Simulation summary

Mg4PbS3Se2 [C2/m, no. 12] was studied in PET-OMat-S (machine-learned potential), where its bulk modulus B_0 equals 52 GPa.
Mg4Si3GeN8 [P1] was studied in r2SCAN, where its mass density equals 3.495 g/cm^3, its ⟨d_NN⟩ equals 1.830 Å, its cell parameter a equals 5.029 Å, its cell length b equals 5.327 Å, its c lattice constant equals 6.493 Å and its average distance from Si to its 4 nearest neighbors equals 1.751 Å.
AlCoZnZr [F-43m, no. 216] was studied in HSE06 (remark: without LO-TO splitting), where its ω_max(Γ) equals 275 cm^-1.
Within r2SCAN, Al2CaSeTe3 [P1, no. 1] is found to have an electron effective mass m* of 0.67 m0.
Cs2SiS3 [C2/m, no. 12] (ε_[010] = -0.75%, uniaxial) was studied in r2SCAN, where its low-frequency dielectric constant equals 7.1.
Within GW (G0W0@HSE06), BiTa2K3O9 [P-3m1, no. 164] is found to have a calculated smallest valence-to-conduction band gap at the same k-point of 4.056 eV.
Within HSE06, Sr2Al3Ga5S14 [P1] is found to have a formation energy per atom of -1.20 eV/atom.
Within vdW-DF2, ZnLiH3 [R-3c, no. 167] is found to have a bulk modulus B_0 of 23 GPa.
AlCu2BSe4 [I-4, no. 82] (ε_[001] = -1.5%, uniaxial) was studied in r2SCAN (remark: without LO-TO splitting), where its ω_max(Γ) equals 541 cm^-1.
Ba3OSe2 [P-3m1, no. 164] was studied in PBEsol, where its formation energy per atom equals -2.11 eV/atom.
Within PBEsol, ErVO4 [I41/a] is found to have a formation energy per atom of -2.95 eV/atom.
InCuY [P6_3/mmc, no. 194] was studied in r2SCAN (remark: without LO-TO splitting), where its ω_max(Γ) equals 190 cm^-1.